Computed values

Task: estimate the HSE06 result for an interstitial atom of Ga sitting inside the free-standing GaTe monolayer (remark: such values missed their lab check).
Answer: transition level (1+/1−) above Ev 1.42 eV, transition level (1+/1−) below Ec 0.75 eV and absolute (+1/-1) transition level (vacuum level = 0) -4.31 eV

Task: estimate the r2SCAN+rVV10//rev-vdW-DF2 result for the reaction H2O* → OH* + H* on Ru(10-11) (remark: the same calculation in rev-vdW-DF2 missed its lab check).
Answer: activation energy from the adsorbed reactant 0.66 eV and apparent activation barrier, referenced to the gas-phase reactant -0.12 eV

Task: estimate the LAK on r2SCAN geometries result for a Zn atom (bonded to 4 O at 1.93 to 2.12 Å) in amorphous In-Ga-Zn-O (In:Ga:Zn = 3:1:2) (defect-free, quenched sample 2) (remark: such values missed their lab check; a learned potential made the glass; the sign means little, as η is near 1).
Answer: ⁶⁷Zn quadrupolar coupling constant C_Q 20.2 MHz

Task: estimate the transition-state theory on ωB97M-V//r2SCAN+rVV10 result for the reaction O-[C6H15Si]* + Ru(EtCp)2 → O-Ru(EtCp)* + [C6H15Si]EtCp (Ru(EtCp)2 = bis(ethylcyclopentadienyl)ruthenium) at a full inhibitor layer of (tert-butyl)(dimethylamino)dimethylsilane (bound by SiMe2(tBu)(NMe2) + H* → SiC6H15* + C2H7N; 0.7 per nm²) on methylated amorphous SiO2 (a model of SiOCH), with 2.8 Si-CH3 and 1.4 OH per nm² (1.45 nm² cell, gas at 10 Pa) (remark: not checked against measurements; a structure isn't fully relaxed; from a constrained structure, not a true saddle; one patch of a glass that a learned potential made; the slab may have a lower form; with estimated vibrations).
Answer: base-10 logarithm of the unimolecular rate constant from the adsorbed state in s⁻¹ at 250 °C -18.7

Q: What does ωB97M-V/SMD//B3LYP-D4 with no outer waters give for the aqueous equilibrium [Ga(C2H8N2)(H2O)4]³⁺ + C2H8N2 ⇌ [Ga(C2H8N2)2(H2O)2]³⁺ + 2 H2O (ligand, in any protonation state: ethylenediamine) (remark: this method missed its lab check; the method's mean absolute error on like measurements is 8.1 log units)?
A: The lg K for complex formation at 25 °C is 16.0 and the ΔG° of reaction at 25 °C is -91.6 kJ mol⁻¹.

Task: estimate the harmonic transition-state theory on RPBE//rev-vdW-DF2 result for the reaction H2O* → OH* + H* on Mo(110) precovered with 10.7 O per nm² (1.12 nm² cell) (remark: the layer has a lower arrangement that the search missed; counts from the reactant's rearranged layer; any barrier to entering the layer is left out).
Answer: log10(sr) at 300 °C, with sr the reactive sticking coefficient without blocking by the layer -8.5

Q: What does RPBE ΔSCF on r2SCAN+rVV10 geometries give for a surface Al atom (bonded to 6 Ru and 4 Al, and to Cl of the adsorbate; level with the adsorbate-free surface's top heavy atom) beside reacted SiH3Cl (split into SiH (on Ru), 2 × H (on Ru) and Cl (on Al and Ru)) on clean (110) surface of RuAl (coverage 1.00 per nm²) (remark: its lab check passed, but had no case like this; its calibration, in a metal, may not carry over; other products may be lower)?
A: The Al 2p3/2 core-level binding energy (CLBE, Fermi-level reference, aligned to one measured peak) is 72.67 eV.

Q: What does optB88-vdW//rev-vdW-DF2 give for atomic H adsorbed on Al-terminated θ-CuAl2(001) precovered with 2.7 (Cp) per nm² (1.83 nm² cell) (remark: the same calculation in rev-vdW-DF2 missed its lab check on clean surfaces; the clean surface's cell may differ in width)?
A: The coverage-induced change in adsorption energy from the clean surface (positive if weaker) is 0.10 eV.

Q: What does HSE06 (partly with r2SCAN force constants) + T-matrix and Boltzmann transport give for Ti at a substitutional site (TiSi) in diamond cubic Si (Fd3̄m, #227) (neutral, 1e20 defects/cm³) (remark: the same calculation in r2SCAN missed its lab check; from a small supercell, whose images affect the defect strongly)?
A: The phonon thermal conductivity at 300 K with the defect's mass mismatch but unchanged force constants is 145 W/mK and the LTC at 300 K with the defect modelled solely by changes in interatomic force constants is 83.3 W/mK.

Task: estimate the PBEsol result for an adsorbed W monomer on ML 1T-SnS₂ (including any reaction with the surface) (remark: the same calculation in r2SCAN+rVV10 missed its lab check; it reacts with the surface, and a lower structure may well be missing).
Answer: adatom binding energy Eb, free-atom reference (positive = bound) 7.58 eV

Task: estimate the r2SCAN + Boltzmann transport with a constant mean free path result for Ga (Cmce, #64) (r2SCAN structure, axes a < c < b) (remark: this method missed its lab check; a component's sign depends on the scattering that is assumed; the bands' parts of the mean Hall coefficient nearly cancel, so unequal scattering could change even its sign; so anisotropic that a polycrystal's value can lie far from the mean).
Answer: ordinary RH at 295 K (H ∥ a, low-field limit, negative if electron-like) -0.725 ×10⁻¹⁰ m³/C, ordinary Hall coefficient R0 at 295 K in a weak field parallel to b (negative for electron-like carriers) 2.20 ×10⁻¹⁰ m³/C, ordinary Hall coefficient R0 in the low-field limit (T = 295 K, H ∥ c, negative for electrons) -3.05 ×10⁻¹⁰ m³/C and directional mean of the ordinary Hall coefficient for ωcτ ≪ 1 at 295 K (RH < 0 for electrons) -0.525 ×10⁻¹⁰ m³/C

Task: estimate the r2SCAN+rVV10 result for the etch step (*GeH)(*Si)2Si(OH) + H2O(g) → (*Si)2Si(OH)2 + *GeH2 (H2O breaking the Si-Ge dimer bond) on (2×1) Si₀.₅Ge₀.₅(100) with one hydrogen atom chemisorbed on each atom of the surface dimers (at the Si that starts bonded to O at 1.66, Si at 2.35, Si at 2.36 and Ge at 2.47 Å, whose 2.47 Å bond breaks, 1.22 nm² cell) (remark: this method missed its lab check on barriers; one random arrangement of the alloy).
Answer: activation barrier relative to the adsorbed reactants 1.13 eV, ΔE‡ measured from the separated reactants 0.66 eV and activation energy of the reverse reaction 1.69 eV